{"compound": "trigonal Fe3Co4Sn2 intermetallic", "space_group": "P-3m1", "method": "EV93", "calculated E_gap [eV]": 0.00}
{"compound": "Zn3STe2", "space_group": "P1", "method": "PET-OMat-S (machine-learned potential)", "E_form [eV atom⁻¹]": -0.40}
{"compound": "Zr2SiGe3", "space_group": "C2", "method": "r2SCAN", "N(E) within ~0.2 eV of EF [states/eV per atom]": 0.313}
{"compound": "trigonal Ta3Co7FeAl intermetallic", "space_group": "P3m1", "method": "HSEsol", "N(E) within ~0.4 eV of EF [states/eV per atom]": 0.464, "spin polarization near EF [%]": -10.82, "maximum site-projected spin moment [Bohr magnetons]": 3.071}